With G0W0 from HSE06 with spin-orbit coupling, we obtain for rhombohedral Bi2PoTe2 (#166) an E_inv (G0W0, negative for inverted bands) of -0.39 eV, a class margin from G₀W₀ quasiparticle energies of 0.00 eV and a lasting inversion energy E_inv at the G_0W_0 level of 0.00 eV.
Calculations on BeCdSn2As4 (I-42m) with G0W0 from HSE06 with spin-orbit coupling yield an E_inv (G0W0, negative for inverted bands) of 0.80 eV and a class margin from G₀W₀ quasiparticle energies of 0.80 eV.
Calculations on Sb2Se3 (C2/m) with G0W0 from HSE06 with spin-orbit coupling yield an E_inv (G0W0, negative for inverted bands) of 1.36 eV and a class margin from G₀W₀ quasiparticle energies of 1.36 eV.
With G0W0 from HSE06 with spin-orbit coupling, we obtain for rhombohedral InScTe2 (#166) an E_inv (G0W0, negative for inverted bands) of 0.49 eV and a class margin from G₀W₀ quasiparticle energies of 0.49 eV.
Calculations on NaGaSn7 (P3m1) with G0W0 from HSE06 with spin-orbit coupling yield an E_inv (G0W0, negative for inverted bands) of -0.05 eV, a class margin from G₀W₀ quasiparticle energies of 0.05 eV and a lasting inversion energy E_inv at the G_0W_0 level of -0.05 eV.
Calculations on trigonal Bi2TlAsTe2 (#164) with G0W0 from HSE06 with spin-orbit coupling yield an E_inv (G0W0, negative for inverted bands) of 0.11 eV, a class margin from G₀W₀ quasiparticle energies of 0.11 eV and a lasting inversion energy E_inv at the G_0W_0 level of 0.11 eV.
With G0W0 from HSE06 with spin-orbit coupling, we obtain for rhombohedral ordered Hf0.5Ti0.5C (#166) an E_inv (G0W0, negative for inverted bands) of -0.07 eV, a class margin from G₀W₀ quasiparticle energies of 0.04 eV and a lasting inversion energy E_inv at the G_0W_0 level of -0.04 eV.
Calculations on hexagonal cadmium polonide (#186) with G0W0 from HSE06 with spin-orbit coupling yield an E_inv (G0W0, negative for inverted bands) of -0.67 eV and a class margin from G₀W₀ quasiparticle energies of 0.03 eV.
With G0W0 from HSE06 with spin-orbit coupling, we obtain for cubic BiGa4As3 (#215) an E_inv (G0W0, negative for inverted bands) of 0.15 eV, a class margin from G₀W₀ quasiparticle energies of 0.15 eV and a lasting inversion energy E_inv at the G_0W_0 level of 0.15 eV.
With G0W0 from HSE06 with spin-orbit coupling, we obtain for rhombohedral Sb2Se2S (#166) an E_inv (G0W0, negative for inverted bands) of 0.37 eV, a class margin from G₀W₀ quasiparticle energies of 0.37 eV and a lasting inversion energy E_inv at the G_0W_0 level of 0.37 eV.
With G0W0 from HSE06 with spin-orbit coupling, we obtain for InGeSe (R-3m) an E_inv (G0W0, negative for inverted bands) of 1.00 eV and a class margin from G₀W₀ quasiparticle energies of 1.00 eV.
Calculations on trigonal Sb2Po2Te (#164) with G0W0 from HSE06 with spin-orbit coupling yield an E_inv (G0W0, negative for inverted bands) of -0.67 eV, a class margin from G₀W₀ quasiparticle energies of 0.51 eV and a lasting inversion energy E_inv at the G_0W_0 level of -0.51 eV.
With G0W0 from HSE06 with spin-orbit coupling, we obtain for tetradymite Bi2Te2S an E_inv (G0W0, negative for inverted bands) of -0.17 eV, a class margin from G₀W₀ quasiparticle energies of 0.17 eV and a lasting inversion energy E_inv at the G_0W_0 level of -0.17 eV.
Calculations on tetragonal BiCdLaO (#129) with G0W0 from HSE06 with spin-orbit coupling yield an E_inv (G0W0, negative for inverted bands) of 0.72 eV, a class margin from G₀W₀ quasiparticle energies of 0.72 eV and a lasting inversion energy E_inv at the G_0W_0 level of 0.72 eV.
Calculations on Sb2Te2S (R-3m) with G0W0 from HSE06 with spin-orbit coupling yield an E_inv (G0W0, negative for inverted bands) of 0.14 eV and a class margin from G₀W₀ quasiparticle energies of 0.14 eV.
With G0W0 from HSE06 with spin-orbit coupling, we obtain for trigonal Bi2Te (#164) an E_inv (G0W0, negative for inverted bands) of -0.79 eV, a class margin from G₀W₀ quasiparticle energies of 0.02 eV and a lasting inversion energy E_inv at the G_0W_0 level of 0.00 eV.
Calculations on tetragonal CdAg2GeTe4 (#82) with G0W0 from HSE06 with spin-orbit coupling yield an E_inv (G0W0, negative for inverted bands) of 0.80 eV and a class margin from G₀W₀ quasiparticle energies of 0.80 eV.
Calculations on cubic ordered Sn0.125Ge0.875 (#215) with G0W0 from HSE06 with spin-orbit coupling yield an E_inv (G0W0, negative for inverted bands) of 0.11 eV, a class margin from G₀W₀ quasiparticle energies of 0.11 eV and a lasting inversion energy E_inv at the G_0W_0 level of 0.11 eV.